{"compound": "CsCoO2", "space_group": "Pnma", "system": "transition: Néel", "method": "r2SCAN+U fit to orders, mean field", "mean-field Néel temperature by the fit to orders [K]": 1310}
{"compound": "Cr2KO6Sb", "space_group": "P63/m", "method": "DFT-r2SCAN", "volume [Å³ per atom]": 15.1}
{"compound": "Cl6Rb2W", "space_group": "Fm-3m", "measured": "formation enthalpy = -1429 kJ/mol, or -1.646 eV/atom (single crystal, 298 K)", "method": "DFT-PBE", "formation energy [eV per atom]": -1.43}
{"compound": "LaMnRhSi2", "space_group": "I-4m2", "method": "DFT-r2SCAN", "density [g/cm³]": 6.59, "energy above competing phases [meV/atom]": -1, "cohesive energy [eV/atom]": 5.27, "states at Fermi level [per eV per atom]": 0.41}
{"compound": "Tl2Cd3Se4", "space_group": "C222", "method": "HSEsol", "magnetic moment [μB per atom]": 0.00}
{"compound": "sodium niobate (NaNbO3)", "space_group": "Pnma", "measured": "NaNbO3 (Pbcm): formation enthalpy = -1315.9 kJ/mol (298 K)", "method": "DFT-r2SCAN", "formation energy [eV per atom]": -2.73}
{"compound": "AgCuSe", "space_group": "Cmcm", "method": "AFQMC on cohesion (against r2SCAN)", "correction by AFQMC to the cohesive energy [eV per atom]": -0.10}
{"compound": "Al5FeGd3", "space_group": "P-3m1", "method": "DFT-r2SCAN", "volume [Å³ per atom]": 20.0}